{"compound": "low-density non-crystalline InGaZnO4 (mass density 5.24 g/cm³)", "system": "Zn atom (bonded to 4 O; 3.31 Å from the defect) at interstitial H (charge -1; as H on metal; nearest metals Zn at 1.6 Å, Zn at 1.7 Å, Ga at 3.0 Å, In at 3.1 Å and Zn at 3.1 Å)", "method": "HSE06 on r2SCAN geometries", "remark": "such values missed their lab check; a learned potential made the glass; usually not the lowest form at this charge; includes a lasting rearrangement of the glass", "QCC C_Q for Zn-67 [MHz]": -12.3}
{"compound": "Ir", "space_group": "Fm-3m", "system": "shear plane (111), shear direction [11-2], constant isotropic confining pressure 8 GPa, all other stresses relaxed, stress and strain zeroed after pressurization", "method": "DFT (r2SCAN)", "remark": "past the first instability in r2SCAN", "enthalpy change on shearing to 12.2% strain at constant pressure [meV per atom]": 127.5, "enthalpy change on shearing to 14% strain at constant pressure [meV per atom]": 159.7, "enthalpy change on shearing to 15.2% strain at constant pressure [meV per atom]": 182.8, "enthalpy change on shearing to 17.5% strain at constant pressure [meV per atom]": 224.5, "enthalpy change on shearing to 21% strain at constant pressure [meV per atom]": 282.3}
{"compound": "Rh(CH2CHCH2)3 on O-precovered Rh(111) (10.2 O/nm²)", "system": "slab area 1.57 × 10⁻¹⁴ cm² per cell", "method": "RPBE//rev-vdW-DF2", "remark": "the same calculation in rev-vdW-DF2 missed its lab check on clean surfaces; it may split as it lands", "adsorption energy penalty vs. the clean surface (positive = weaker binding) [eV]": 0.34}
{"compound": "(111)-oriented Si with 100% of its top-layer atoms carrying one CH3 apiece", "system": "etch step (*Si)3Si(CH3) + HF(g) + HF(g) → (*Si)2SiF(CH3) + *SiH + HF(g) (HF breaking the Si-Si back bond, with a second HF as the proton's relay), simulation box with 1.15 nm² in-plane area", "method": "HSE06-D3(BJ)//r2SCAN+rVV10 with a CCSD(T) cluster correction", "remark": "r2SCAN+rVV10 missed its lab check on barriers", "barrier height ΔE‡ above the adsorbed pre-reaction complex [eV]": 2.16, "energy of the transition state with respect to the infinitely separated reactants [eV]": 1.75, "reverse barrier from the adsorbed products [eV]": 1.77, "ΔE_overall (maximum of later-state minus earlier-state energy, incl. desorption) [eV]": 2.16}
{"compound": "zinc-blende GeSi", "space_group": "F-43m", "system": "Ba on Si's site", "method": "DD-RSH-CAM", "remark": "a charge may not be stable; not converged with the cell's size", "(−/2−) thermodynamic transition level above the valence band edge [eV]": 0.88, "(−/2−) thermodynamic transition level below the conduction band edge [eV]": 0.13}
{"compound": "amorphous InGaZnO_x (In/Ga/Zn molar ratio 2/3/1)", "system": "Ga atom (with a share of the trapped electrons; neighbours O at 1.82, 1.91 and 1.92 Å; nearest metal In at 2.69 Å; 1.37 Å from the defect) at an O vacancy (charge 0; the missing O was bonded to 1 In, 1 Ga and 1 Zn; nearest metals Ga at 1.4 Å, Zn at 2.0 Å, In at 2.0 Å, In at 3.3 Å and Zn at 3.4 Å)", "method": "DFT (r2SCAN)", "remark": "not checked against measurements; a learned potential made the glass; with the core hole its sign may differ", "initial-state gallium 1s core-electron binding energy minus its mean value in the film without defects [eV]": 0.23, "ΔEB(Ga 1s, initial state) with respect to the same site in the defect-free cell [eV]": 0.37}
{"compound": "an interstitial O2 molecule in amorphous In-Ga oxide (In:Ga = 2:1)", "system": "at a site beside a void where it rests at charge 0 as a triplet O2 molecule, with O bonded to no metal, and O bonded to no metal", "method": "hybrid DFT (HSE06)", "remark": "a learned potential made the glass; not checked against measurements, and a related check on crystals missed; one site in one model", "(0/2−) thermodynamic transition level below the conduction band edge [eV]": 0.05, "(0/−) thermodynamic transition level below the conduction band edge [eV]": 0.42, "(−/2−) thermodynamic transition level below the conduction band edge [eV]": -0.32}
{"compound": "hydroxylated α-Al2O3(0001) surface (15.3 bridging OH nm⁻²)", "system": "reaction OH* + EtSH → SEt* + H2O (surface group's replacement), slab model with a 1.37 nm² lateral cell", "method": "RPBE//r2SCAN+rVV10", "remark": "not checked against measurements", "adsorption energy prior to reaction, negative for binding [eV]": 0.16, "energy of the separated products relative to the separated reactants, at the best site found [eV]": 1.44}
{"compound": "the gas-phase reaction Ti(CH3)2Cp2 → Ti(CH2)Cp2 + CH4", "method": "optB88-vdW//PBE0-D3(BJ)", "remark": "not checked against measurements", "ΔHr(T = 298 K) [kJ/mol]": 85.1}
{"compound": "reaction MoCpN(CO)* → MoCp(CO)* + N* on Mo(110)", "method": "harmonic transition-state theory on RPBE//rev-vdW-DF2", "log10 of the forward rate constant in s⁻¹ at 200 °C": 3.5, "log10 of the forward rate constant in s⁻¹ at 300 °C": 5.2, "log10 of the forward rate constant in s⁻¹ at 400 °C": 6.4}
{"compound": "gas-phase reaction V(iPr)Cl3 → VCl3 + iPr", "method": "a collision-limit estimate on CCSD(T)//PBE0-D3(BJ)", "remark": "not checked against measurements; the program warned about an electronic state", "upper-limit estimate of log10(k∞ / s⁻¹) at T = 200 °C": -2.3, "upper-limit estimate of log10(k∞ / s⁻¹) at T = 300 °C": 1.5, "upper-limit estimate of log10(k∞ / s⁻¹) at T = 400 °C": 4.1}
{"compound": "bixbyite In2O3", "system": "S_{O} defect, spin-polarized, total moment 0 μB at charge state +4 and 1 μB at charge state +3, not the lowest-energy structure but a metastable one at charge state +4", "method": "hybrid DFT (HSE06)", "remark": "the same atoms are lower as another defect; one charge is never the lowest (negative U); one vibration describes it poorly; from an extrapolated curve; such barriers missed their lab check, and real ones can be far lower", "Eb,n (classical, CC diagram, q = +4 before capture) [eV]": 0.16, "electron capture barrier from Marcus theory (initial charge state +4) [eV]": 0.02}